SiGe3C4 in P-43m, +1.5% biaxial strain in the (111) plane by GGA-PBEsol -> static relative permittivity 11.1
ordered In0.5Ga0.5S in R3m, rhombohedral by PBE+D3(BJ) (remark: doubtful) -> static relative permittivity 9.6
KZnLaH6 in P3m1, trigonal, shear strain of +4.5% between the [0001] and [1-100] directions by r²SCAN+D3(BJ)-ATM -> static relative permittivity 31.2
Y2ScInN4 in C2/m, monoclinic by GGA-PBE -> static relative permittivity 54.8